First-principles data

With PBEsol, we obtain for an isolated Fe solute atom in Y2CuGe3 (Fmmm, #69) a heat of solution of Fe on Cu's site of 0.23 eV, a heat of solution of Fe on Cu's site at saturation of 0.56 eV and a change of volume by one atom of Fe on Cu's site of 1.1 Å³.